DFT results

compound, symmetry, system, theory, remark, result, experiment
AlSb, F-43m, +1.5% biaxial strain in the (110) plane, PBE, -, "harmonic mean of the directional hole effective masses 0.150 m0; elastic strain energy 4.439 meV atom⁻¹; average in-plane normal stress (+ tensile, − compressive) 1.516 GPa", unstrained AlSb (F-43m): hole mass = 0.4 m_e
marcasite FeS₂, -, (001) in-plane biaxial strain of +1%, PBE, doubtful, harmonic mean of the directional hole effective masses 0.874 m0, -
SnTi₂Ba₃O₉, Cm, -, PBE, doubtful, harmonic mean of the directional hole effective masses 1.208 m0, -
Si₂CO₆, C2, -, PBEsol, -, harmonic mean of the directional hole effective masses 2.696 m0; shear modulus (VRH average) 61.78 GPa; Young's modulus (Voigt–Reuss–Hill average) 147.2 GPa, -